An O atom (neighbours In at 2.07 Å (which has 5 O), In at 2.09 Å (5 O), In at 2.12 Å (5 O)) in amorphous In-Zn oxide (In:Zn = 5:1) (defect-free, quenched sample 7) was studied in HSE06 ΔSCF on r2SCAN geometries (remark: not checked against measurements; a learned potential made the glass), where its core-level O 1s binding-energy shift (relative to its element's mean in the defect-free film) equals 0.17 eV.
an extra Y atom in amorphous SiBCN with 8% H (mean over cells' lowest sites) was studied in r2SCAN+rVV10 on r2SCAN geometries (remark: not checked against measurements; the glass is a bond-switching model; the guest binds to a flaw of the glass in some cells; a charge between them is left out, as it didn't stay on the guest), where its transition level above valence band (+3/+1) equals 0.05 eV.
An ordered monolayer of the carboxylic acid C19H38O2 (R-COOH → RCOO* + ½ H2, R = octadecyl) on bare Al(111) (4.84 molecules per nm², 1 per cell) was studied in r2SCAN+rVV10 on rev-vdW-DF2 geometries (remark: not checked against measurements), where its work function of the uncoated surface equals 4.21 eV.
A Ga atom (with a share of the trapped electrons; neighbours O at 1.87, 1.89 and 1.89 Å; nearest metal Zn at 2.41 Å; 1.49 Å from the defect) at an O vacancy with one H 2.3 Å away (charge -1; as H on metal; the missing O was bonded to 1 Ga and 3 Zn; the metals nearest to the vacant site are Zn at 1.3 Å, Ga at 1.5 Å, Zn at 2.0 Å, Zn at 2.4 Å and Zn at 3.5 Å) in amorphous oxide of Ga and Zn in the atomic ratio 1:5 was studied in HSE06 on r2SCAN geometries (remark: such values missed their lab check; a learned potential made the glass; metals trap two of the electrons, and in HSE06 such forms are almost never as stable as charge +1), where its quadrupole coupling C_Q of ⁷¹Ga equals -17.5 MHz and its field-gradient asymmetry η equals 0.49.
a single Mg adatom on Si(100)-(2×1):Cl (1 Cl per Si dimer atom) was studied in rev-vdW-DF2 (remark: the same calculation in r2SCAN+rVV10 missed its lab check on metal adatoms; the adatom is metastable, as it's lower once it enters or rearranges the surface), where its adsorption energy from the free atom (negative if bound) equals -0.946 eV.
Within r2SCAN+rVV10, a zero-bias junction of w-Al0.67Sc0.33N(0001) with Ti-terminated TiN(111) on both sides (8 cation planes thick, ordered alloy with zigzag chains of the rarer cation, rock-salt TiN strained to fit the film, abrupt single-domain model, polarized from bottom to top, with one added H atom in the layer of cation plane 2 from the bottom, one per 55 Å², neutral cell, planes counted from the interface that the polarization points away from) (remark: not checked against measurements; the electrode is strained by up to 5.6%) is found to have a mean cation Bader charge in cation plane 7 of 2.22 e and a mean cation Bader charge in cation plane 8 of 1.74 e.
Within r2SCAN ΔSCF on r2SCAN+rVV10 geometries, a Sb atom (in C10H28GeO2SbSi2; bonded to 2 Si and Ge) of the adsorbed product of the step O-Ge(OEt)3* + Sb(SiMe3)3 → O-Ge(OEt)2(Sb(SiMe3)2)* + SiMe3(OEt) (earlier: Ge(OEt)4 binds at O-H and loses OEt as EtOH) on α-cristobalite SiO2(101) with 4.9 single silanols per nm² (coverage 0.61 per nm²) (remark: not checked against measurements; the product may have lower forms; less sure, as electrons probably drifted into a level that the hole pulls down) is found to have a core-level Sb 3d5/2 binding-energy shift (relative to Sb bonded to 3 Si in gaseous Sb(SiMe3)3) of 1.05 eV and a final-state (screening) part of the Sb 3d5/2 shift (relative to Sb bonded to 3 Si in gaseous Sb(SiMe3)3) of -0.57 eV.
Within r2SCAN with half a core hole, a random O atom in amorphous InGaZnO4 quenched at 270 K/ps (defect-free) (remark: such values missed their lab check; a learned potential made the glass) is found to have an onset of the O K-edge absorption (where the cross-section reaches 0.25 Mb, with 1 eV broadening, calibrated to ZnO's measured peak, mean over 64 sites) of 531.93 eV, an onset of the O K-edge absorption (where the cross-section reaches 0.25 Mb, with 1 eV broadening, calibrated to ZnO's measured peak, lowest of 64 sites) of 530.56 eV, an onset of the O K-edge absorption (where the cross-section reaches 0.25 Mb, with 1 eV broadening, calibrated to ZnO's measured peak, highest of 64 sites) of 532.93 eV, a scatter (1σ) of the onset of the O K-edge absorption (over 64 sites) of 0.53 eV, an onset of the O K-edge absorption (where the cross-section reaches 0.25 Mb, with 1 eV broadening, calibrated to ZnO's measured peak, mean over the 3 sites where it's bonded to 2 Ga and 1 Zn) of 532.50 eV and an onset of the O K-edge absorption (where the cross-section reaches 0.25 Mb, with 1 eV broadening, calibrated to ZnO's measured peak, mean over the 4 sites where it's bonded to 3 Ga) of 532.79 eV.
An O atom (bonded to 1 In and 2 Ga; to 2 In and 2 Ga without the defect; 1.82 Å from the defect) at an O vacancy (charge +2; the missing O was bonded to 1 In and 2 Ga; nearest metals Ga at 2.1 Å, In at 2.1 Å, Ga at 2.2 Å, Ga at 2.6 Å and Ga at 3.4 Å) in amorphous oxide of In and Ga in the atomic ratio 1:2 was studied in r²SCAN (remark: not checked against measurements; a learned potential made the glass; without the cell's charged background, about 0.2 eV higher per unit of positive charge; with the core hole its sign may differ), where its initial-state O 1s binding-energy shift (relative to its element's mean in the defect-free film) equals 0.04 eV and its initial-state O 1s binding-energy shift (relative to the same atom without the defect) equals 0.32 eV.
Within r2SCAN+rVV10//rev-vdW-DF2, the Fe3(CO)9Te2 crystal (molecular crystal, space group P-1, 2 formula units per primitive cell) (remark: the same calculation in rev-vdW-DF2 missed its lab check on differences between like compounds) is found to have a static sublimation energy (no vibrations) of 127.6 kJ/mol and a sublimation enthalpy at 298 K of 123.3 kJ/mol.
An In atom (bonded to 6 O at 2.09 to 2.38 Å) in amorphous oxide of In and Ga in the atomic ratio 2:1 (defect-free, quenched sample 8) was studied in r2SCAN with semicore states (remark: such values missed their lab check, which had only other elements; a learned potential made the glass), where its quadrupole coupling C_Q of ¹¹⁵In equals -214 MHz.
Within HSE06 ΔSCF, an O atom (bonded to 3 Hf at 1.96 to 2.17 Å; 3.1 Å from the defect's centre; 5.8 Å into the amorphous HfO2 from the other interface) at an O vacancy (charge +2; 3.7 Å into the amorphous HfO2 from the interface) in a stack of amorphous InGaZn4O7 capped with amorphous HfO2 (remark: atoms' shifts narrowly missed their lab check; one small model of the interface; includes a wider rearrangement of the stack; atoms move off their sites; the defect has rebonded away from its first site) is found to have a core-level O 1s binding-energy shift (relative to the mean line inside the amorphous HfO2 without the defect) of 0.12 eV.
Within GGA-PBEsol, the band of the twist of NH2 bonded to two Mo (one mode per cell) at the reacting site before the step NH2* → NH* + H* (earlier: NH2 is adsorbed alone) on pristine Mo(110) (1.1 nm² cell) (remark: not checked against measurements) is found to have an infrared intensity (per cell, field normal to the surface) of 0.0 km/mol.
the encounter complex for gas-phase formation of Ga(N(CH3)2)(C2H5)2 and SiH3CH2CH3 from Ga(C2H5)3 and SiH3N(CH3)2 by ligand exchange (singlet) was studied in ωB97X-D3(BJ), where its entropy at 298 K and 1 bar relative to the separated reactants equals -201.2 J/(mol K) and its total Hirshfeld charge on the first reactant's atoms equals -0.25 e.
AlI3 adsorbed on the CH3O-precovered Al-terminated Al3Ta(110) surface (8.6 CH3O/nm²) (1.4 nm² cell) was studied in rev-vdW-DF2 (remark: an adsorbed state may be short-lived; the layer has a lower arrangement that the search missed), where its Al-I bond length within the adsorbate equals 2.51 Å.
An Al atom (bonded to O and 2 C, and to Ge of the surface) of intact adsorbed AlMe2(OiPr) on bare Ge(100), with buckled dimers (p(2×2)) (coverage 0.78 per nm²) was studied in HSE06 ΔSCF on r2SCAN+rVV10 geometries (remark: not checked against measurements), where its core-level Al 2p3/2 binding-energy shift (relative to Al bonded to O and 2 C in gaseous AlMe2(OiPr)) equals -1.93 eV.
Within r2SCAN with HSE06 band edges + a polaron self-interaction correction, a bismuth-on-zinc substitution in zinc-blende ZnSe in F-43m is found to have a zero phonon line (hole capture at charge 0) of 1.91 eV, a relaxation energy (hole capture at charge 0) of 0.56 eV, a mean phonon energy (hole capture at charge 0) of 14 meV, a lower bound on the Huang Rhys factor (hole capture at charge 0) of 40.5, a classical barrier to nonradiative capture (hole capture at charge 0) of 0.80 eV and an emission width at 300 K (hole capture at charge 0) of 0.41 eV.
Within harmonic transition-state theory on r2SCAN+rVV10//rev-vdW-DF2, the reaction H2* → 2 H* on Si-terminated tetragonal WSi2(112) precovered with 8.0 Cl per nm² (1.24 nm² cell) (remark: the same calculation in rev-vdW-DF2 missed its lab check on clean surfaces' barriers; the layer has a lower arrangement that the search missed; the surface itself rearranges; may include a further rebuilding of the surface; the saddle is mainly another motion than the bond's breaking) is found to have a log10 of the reaction probability per collision from the gas (300 °C, if the layer doesn't block it) of -6.1.
Within r²SCAN, a zirconium-on-scandium substitution in cubic scandium sesquioxide (on the Sc site with 6 O neighbours at a mean 2.12 Å, net spin 1 μB at charge 0 and 0 μB at charge -1) (remark: one charge is never the lowest (negative U)) is found to have a mass-weighted displacement ΔQ between the charge states (0/-1) of 1.89 amu^½ Å and a largest displacement of an atom between the charge states (0/-1) of 0.12 Å.
The ligand transfer F* + SnCl4 → Cl* + SnFCl3, which hands Cl to a top Zr atom (originally bonded to 5 F and 3 O) on m-ZrO2(-111) fluorinated to 18.0 F per nm² (1.33 nm² cell) was studied in rev-vdW-DF2//r2SCAN+rVV10 (remark: not checked against measurements; the starting site has a lower form; the surface is metastable, as it has a lower form), where its energy of the most strongly bound state found (relative to the separated reactants) equals -0.30 eV.
An O atom (bonded to 2 Ga; 2.51 Å from the defect) at interstitial H (charge -1; as H on metal; nearest metals Ga at 1.6 Å, Ga at 2.5 Å, Ga at 2.9 Å, Ga at 3.0 Å and Ga at 3.2 Å) in amorphous oxide of Ga and Zn in the atomic ratio 2:1 was studied in r²SCAN (remark: not checked against measurements; a learned potential made the glass; usually not the lowest form at this charge; without the cell's charged background, about 0.2 eV higher per unit of positive charge; with the core hole its sign may differ), where its initial-state O 1s binding-energy shift (relative to its element's mean in the defect-free film) equals -1.05 eV and its initial-state O 1s binding-energy shift (relative to the same atom without the defect) equals -0.21 eV.
Within r2SCAN+rVV10 on rescaled r2SCAN geometries, B at a vacancy trap on the N sublattice of WN (tungsten mononitride) in Pm-3m (B next to 6 W, including the vacancy's formation, B taken from B2H6 with release of H2, removed N referred to the pure element) (remark: not checked against measurements; a site further from the vacancy may bind it more) is found to have a solution energy (without zero-point energy) of 3.05 eV and a solution energy (with zero-point energy from r2SCAN) of 2.75 eV.
Within RPBE on r2SCAN+rVV10 geometries, a shorted capacitor of tetragonal (P4mm) BaTiO3 (001) between Pt(001) electrodes (17 cation planes thick, ending in TiO2, fcc Pt strained to fit the film, abrupt single-domain model, with Sn in place of all the outermost cations at its top interface, polarized toward the top interface, reached by spontaneous reversal from the opposite polarity) (remark: not checked against measurements; carriers spilled into the film in r2SCAN+rVV10, so barriers and fields reflect a pinned band edge, not the interface in the reference capacitor) is found to have a shift of the top interface's electron barrier from the stoichiometric interface's (with the stoichiometric capacitor polarized the opposite way) of 1.10 eV.
Within HSE06 ΔSCF on r2SCAN geometries, an interstitial silver atom in wurtzite gallium mononitride in P63mc (charge +1, atom: N with 3 Ga at 1.87 to 1.95 Å and 1 Ag at 2.06 Å, 2.1 Å from the defect) (remark: such values missed their lab check) is found to have a core-level N 1s binding-energy shift (relative to the perfect crystal) of -0.50 eV.